Calculated properties

With r²SCAN, we obtain for an O atom (bonded to 1 Ga and 2 Zn; 3.27 Å from the defect) at an O vacancy (charge +2; the missing O was bonded to 3 Ga; nearest metals Ga at 1.8 Å, Ga at 1.8 Å, Ga at 2.3 Å, Zn at 3.3 Å and Zn at 3.4 Å) in amorphous Ga-Zn oxide (Ga:Zn = 1:1) (remark: such values missed their lab check; a learned potential made the glass; includes a lasting rearrangement of the glass) a ¹⁷O quadrupolar coupling constant C_Q of 4.37 MHz and an EFG tensor asymmetry of 0.23. Calculations on an O atom (bonded to 4 In; 2.85 Å from the defect) at an O vacancy holding one H (charge -1; as H on metal; the missing O was bonded to 3 In and 1 Ga; nearest metals Ga at 1.9 Å, In at 2.4 Å, In at 2.6 Å, In at 2.7 Å and In at 3.1 Å) in amorphous oxide of In and Ga in the atomic ratio 1:1 with LAK on r2SCAN geometries (remark: such values missed their lab check; a learned potential made the glass; it may ionize in a larger cell; metals trap two of the electrons, and in HSE06 such forms are almost never as stable as charge +1; includes a lasting rearrangement of the glass) yield a ¹⁷O quadrupolar coupling constant C_Q of -2.22 MHz. Calculations on an O atom (bonded to 1 In, 1 Ga and 1 Zn; 2.68 Å from the defect) at interstitial H (charge -1; as a hydroxyl; nearest metals Ga at 2.4 Å, Ga at 2.7 Å, In at 2.8 Å, In at 3.0 Å and Ga at 3.1 Å) in In-Ga-Zn oxide (amorphous, 1:4:1 metal atomic ratio) with HSE06 on r2SCAN geometries (remark: such values missed their lab check; a learned potential made the glass; metals trap two of the electrons, and in HSE06 such forms are almost never as stable as charge +1; the sign means little, as η is near 1) yield a ¹⁷O quadrupolar coupling constant C_Q of -4.80 MHz. With r²SCAN, we obtain for an O atom (bonded to 1 In and 3 Zn; 3.89 Å from the defect) at an O vacancy (charge +2; the missing O was bonded to 2 In and 2 Zn; nearest metals Zn at 2.0 Å, In at 2.4 Å, Zn at 2.6 Å, In at 2.9 Å and Zn at 3.3 Å) in amorphous oxide of In and Zn in the atomic ratio 1:5 (remark: such values missed their lab check; a learned potential made the glass) a ¹⁷O quadrupolar coupling constant C_Q of 1.57 MHz and an EFG tensor asymmetry of 0.31. With LAK on r2SCAN geometries, we obtain for an O atom (bonded to 4 In; 3.45 Å from the defect) at an O vacancy (charge 0; the missing O was bonded to 4 In; nearest metals In at 1.7 Å, In at 2.0 Å, In at 2.3 Å, In at 2.7 Å and In at 3.4 Å) in am-In2O3 (remark: such values missed their lab check; a learned potential made the glass; the sign means little, as η is near 1) a ¹⁷O quadrupolar coupling constant C_Q of 1.22 MHz. Calculations on an O atom (bonded to 3 In and 1 Ga; 3.34 Å from the defect) at an O vacancy holding two H (charge +2; as one H on metal and a hydroxyl; the missing O was bonded to 3 In and 1 Zn; nearest metals In at 2.1 Å, In at 2.3 Å, Zn at 2.3 Å, In at 2.6 Å and Ga at 3.3 Å) in amorphous In-Ga-Zn oxide (In:Ga:Zn = 4:1:1) with HSE06 on r2SCAN geometries (remark: such values missed their lab check; a learned potential made the glass) yield a ¹⁷O quadrupolar coupling constant C_Q of 2.47 MHz. With r²SCAN, we obtain for an O atom (bonded to 2 Ga and 1 Zn; 3.16 Å from the defect) at interstitial H (charge -1; as H on metal; nearest metals Ga at 1.6 Å, Ga at 2.5 Å, Ga at 2.9 Å, Ga at 3.0 Å and Ga at 3.2 Å) in amorphous Ga-Zn oxide (Ga:Zn = 2:1) (remark: such values missed their lab check; a learned potential made the glass; usually not the lowest form at this charge) a ¹⁷O quadrupolar coupling constant C_Q of 6.66 MHz and an EFG tensor asymmetry of 0.41. Calculations on an O atom (bonded to 3 Ga; 2.61 Å from the defect) at interstitial H (charge +1; as a hydroxyl; nearest metals Ga at 2.5 Å, Ga at 2.7 Å, Ga at 2.7 Å, In at 2.7 Å and Ga at 3.3 Å) in amorphous oxide of In and Ga in the atomic ratio 1:2 with r²SCAN (remark: such values missed their lab check; a learned potential made the glass) yield a ¹⁷O quadrupolar coupling constant C_Q of 4.68 MHz and an EFG tensor asymmetry of 0.32. Calculations on an O atom (bonded to 1 Ga and 3 Zn; 3.07 Å from the defect) at an O vacancy holding one H (charge -1; as H on metal; the missing O was bonded to 4 Zn; nearest metals Zn at 1.7 Å, Zn at 2.0 Å, Zn at 2.3 Å, Zn at 2.7 Å and Zn at 3.3 Å) in amorphous oxide of Ga and Zn in the atomic ratio 1:2 with LAK on r2SCAN geometries (remark: such values missed their lab check; a learned potential made the glass; it may ionize in a larger cell; metals trap two of the electrons, and in HSE06 such forms are almost never as stable as charge +1; includes a lasting rearrangement of the glass) yield a ¹⁷O quadrupolar coupling constant C_Q of 1.68 MHz. With HSE06 on r2SCAN geometries, we obtain for an O atom (bonded to 3 In and 1 Zn; 3.20 Å from the defect) at an O vacancy (charge 0; the missing O was bonded to 3 In and 1 Zn; nearest metals In at 1.7 Å, In at 2.2 Å, Zn at 2.3 Å, In at 2.7 Å and Zn at 3.4 Å) in amorphous oxide of In and Zn in the atomic ratio 2:1 (remark: such values missed their lab check; a learned potential made the glass; it may ionize in a larger cell) a ¹⁷O quadrupolar coupling constant C_Q of -2.56 MHz. With r2SCAN with semicore states, we obtain for an O atom (bonded to 2 In, 1 Ga and 1 Zn at 2.06 to 2.17 Å) in amorphous In-Ga-Zn oxide (In:Ga:Zn = 2:1:2) (defect-free, quenched sample 7) (remark: such values missed their lab check; a learned potential made the glass) a ¹⁷O quadrupolar coupling constant C_Q of -3.00 MHz. Calculations on an O atom (bonded to 4 Zn at 2.00 to 2.15 Å) in amorphous oxide of In and Zn in the atomic ratio 1:3 (quenched structure 7, no defects) with LAK on r2SCAN geometries (remark: such values missed their lab check; a learned potential made the glass) yield a ¹⁷O quadrupolar coupling constant C_Q of -1.79 MHz. With HSE06 on r2SCAN geometries, we obtain for an O atom (bonded to 1 In and 2 Ga; 2.98 Å from the defect) at an O vacancy (charge 0; the missing O was bonded to 4 In; nearest metals In at 1.8 Å, In at 1.9 Å, In at 2.3 Å, In at 2.8 Å and Zn at 3.8 Å) in In-Ga-Zn oxide (amorphous, 3:1:1 metal atomic ratio) (remark: such values missed their lab check; a learned potential made the glass; the structure isn't a minimum in HSE06; includes a lasting rearrangement of the glass) a ¹⁷O quadrupolar coupling constant C_Q of 5.59 MHz. Calculations on an O atom (neighbours Ga at 1.89 Å (which has 4 O), Zn at 1.92 Å (3 O), Zn at 2.06 Å (4 O), Zn at 2.29 Å (4 O); 2.72 Å from the defect) at an O vacancy (charge +2; the missing O was bonded to 1 Ga and 3 Zn; nearest metals Zn at 2.0 Å, Zn at 2.4 Å, Zn at 2.6 Å, Ga at 2.6 Å and Zn at 3.0 Å) in amorphous oxide of Ga and Zn in the atomic ratio 1:5 with HSE06 on r2SCAN geometries (remark: such values missed their lab check; a learned potential made the glass) yield a ¹⁷O quadrupolar coupling constant C_Q of 3.10 MHz and an EFG tensor asymmetry of 0.60. With LAK on r2SCAN geometries, we obtain for an O atom (bonded to 2 In and 1 Ga; to 3 In and 1 Ga without the defect; 2.47 Å from the defect) at interstitial H (charge -1; as H on metal; nearest metals In at 1.8 Å, Ga at 1.9 Å, Ga at 2.3 Å, In at 2.6 Å and Ga at 3.7 Å) in amorphous In-Ga-Zn oxide (In:Ga:Zn = 3:2:1) (remark: such values missed their lab check; a learned potential made the glass; usually not the lowest form at this charge; includes a lasting rearrangement of the glass) a ¹⁷O quadrupolar coupling constant C_Q of 3.69 MHz. With HSE06 on r2SCAN geometries, we obtain for an O atom (bonded to 3 Ga; 3.69 Å from the defect) at interstitial H (charge -1; as a hydroxyl; nearest metals In at 2.6 Å, In at 2.6 Å, Ga at 2.7 Å, Ga at 2.8 Å and Ga at 3.0 Å) in In-Ga-Zn oxide (amorphous, 1:2:1 metal atomic ratio) (remark: such values missed their lab check; a learned potential made the glass; metals trap two of the electrons, and in HSE06 such forms are almost never as stable as charge +1; includes a lasting rearrangement of the glass) a ¹⁷O quadrupolar coupling constant C_Q of 5.46 MHz. Calculations on an O atom (bonded to 3 Ga; 3.26 Å from the defect) at interstitial H (charge -1; as a hydroxyl; nearest metals Ga at 2.4 Å, Ga at 2.6 Å, Zn at 2.6 Å, Ga at 2.7 Å and Zn at 2.9 Å) in amorphous oxide of Ga and Zn in the atomic ratio 5:1 with LAK on r2SCAN geometries (remark: such values missed their lab check; a learned potential made the glass; metals trap two of the electrons; includes a lasting rearrangement of the glass) yield a ¹⁷O quadrupolar coupling constant C_Q of 4.92 MHz. With r²SCAN, we obtain for an O atom (bonded to 2 Ga and 1 Zn; to 2 Ga and 2 Zn without the defect; 3.24 Å from the defect) at an O vacancy (charge 0; the missing O was bonded to 1 Ga and 3 Zn; nearest metals Zn at 1.7 Å, Zn at 1.7 Å, Zn at 1.9 Å, Ga at 2.1 Å and Ga at 3.3 Å) in In-Ga-Zn oxide (amorphous, 1:3:6 metal atomic ratio) (remark: such values missed their lab check; a learned potential made the glass) a ¹⁷O quadrupolar coupling constant C_Q of 3.95 MHz and an EFG tensor asymmetry of 0.42. Calculations on an O atom (bonded to 2 In and 1 Zn at 1.96 to 2.09 Å) in In-Ga-Zn oxide (amorphous, 5:1:3 metal atomic ratio) (quenched structure 6, no defects) with r2SCAN with semicore states (remark: such values missed their lab check; a learned potential made the glass) yield a ¹⁷O quadrupolar coupling constant C_Q of 4.17 MHz. Calculations on an O atom (bonded to 4 In; 3.54 Å from the defect) at interstitial H (charge -1; as H on metal; nearest metals In at 1.8 Å, In at 2.0 Å, In at 2.1 Å, Ga at 3.2 Å and In at 3.5 Å) in amorphous In-Ga oxide (In:Ga = 2:1) with LAK on r2SCAN geometries (remark: such values missed their lab check; a learned potential made the glass; usually not the lowest form at this charge) yield a ¹⁷O quadrupolar coupling constant C_Q of 1.54 MHz. Calculations on an O atom (bonded to 1 Ga and 2 Zn; 2.85 Å from the defect) at an O vacancy (charge 0; the missing O was bonded to 1 In, 1 Ga and 1 Zn; nearest metals Ga at 1.7 Å, Zn at 1.7 Å, In at 2.2 Å, In at 3.0 Å and Zn at 3.3 Å) in amorphous In-Ga-Zn oxide (In:Ga:Zn = 2:1:3) with r²SCAN (remark: such values missed their lab check; a learned potential made the glass) yield a ¹⁷O quadrupolar coupling constant C_Q of -3.91 MHz and an EFG tensor asymmetry of 0.76. Calculations on an O atom (bonded to 1 In and 2 Ga; to 1 In and 3 Ga without the defect; 3.24 Å from the defect) at an O vacancy holding two H (charge 0; as two H on metals; the missing O was bonded to 3 Ga; nearest metals Ga at 2.0 Å, Ga at 2.1 Å, Ga at 2.5 Å, Ga at 3.4 Å and In at 3.5 Å) in amorphous oxide of In and Ga in the atomic ratio 1:5 with LAK on r2SCAN geometries (remark: such values missed their lab check; a learned potential made the glass) yield a ¹⁷O quadrupolar coupling constant C_Q of 3.83 MHz. Calculations on an O atom (bonded to 2 In and 1 Ga; 3.04 Å from the defect) at an O vacancy (charge 0; the missing O was bonded to 2 In and 2 Ga; nearest metals In at 1.9 Å, Ga at 1.9 Å, Ga at 2.4 Å, In at 2.4 Å and In at 3.6 Å) in In-Ga-Zn oxide (amorphous, 2:3:1 metal atomic ratio) with HSE06 on r2SCAN geometries (remark: such values missed their lab check; a learned potential made the glass) yield a ¹⁷O quadrupolar coupling constant C_Q of 6.16 MHz. With LAK on r2SCAN geometries, we obtain for an O atom (bonded to 3 Ga; 3.48 Å from the defect) at interstitial H (charge -1; as H on metal; nearest metals Ga at 1.5 Å, Ga at 2.2 Å, Ga at 2.7 Å, Ga at 2.8 Å and Ga at 2.9 Å) in am-Ga2O3 (remark: such values missed their lab check; a learned potential made the glass; usually not the lowest form at this charge) a ¹⁷O quadrupolar coupling constant C_Q of 5.04 MHz. Calculations on an O atom (bonded to 4 In at 2.14 to 2.45 Å) in amorphous In-Ga oxide (In:Ga = 3:1) (defect-free, quenched sample 7) with LAK on r2SCAN geometries (remark: such values missed their lab check; a learned potential made the glass) yield a ¹⁷O quadrupolar coupling constant C_Q of -3.79 MHz. With r²SCAN, we obtain for an O atom (bonded to 3 In and 1 Zn; to 2 In and 1 Zn without the defect; 3.34 Å from the defect) at an O vacancy holding two H (charge 0; as two H on metals; the missing O was bonded to 1 In and 3 Zn; nearest metals Zn at 1.8 Å, In at 1.8 Å, Zn at 2.2 Å, Zn at 2.7 Å and In at 3.2 Å) in amorphous oxide of In and Zn in the atomic ratio 1:2 (remark: such values missed their lab check; a learned potential made the glass) a ¹⁷O quadrupolar coupling constant C_Q of 1.82 MHz and an EFG tensor asymmetry of 0.61.